Simulation summary

At the rev-vdW-DF2 level, WNbVSi6 (P2) shows an average volume per atom of 14 Å³/atom.

At the PET-OMat-S (machine-learned potential) level, RuSbAs (Pmn21) (+2% biaxial strain parallel to (010)) shows a strain-induced change in total energy of 10.23 meV atom⁻¹ and a mean biaxial stress (tension positive) of 4.125 GPa.